First-principles data

Task: estimate the r2SCAN result for the Y3Ni2In3(11-21) surface [No. 189] (terminated by half a plane of In over 2 Ni).
Answer: WF 3.56 eV